{"compound": "Ca3FeO5", "space_group": "P63/mmc", "method": "r²SCAN", "remark": "the magnetic order is undecided", "net spin moment [μB per atom]": 0.0}
{"compound": "CuIn2Ge2N5", "space_group": "P21, #4", "method": "r²SCAN", "crystallographic density Dx [g/cc]": 6.63, "energy relative to competing phases [meV/atom]": 57, "atomisation energy per atom [eV atom⁻¹]": 4.10, "DOS at EF [per eV per atom]": 0.01}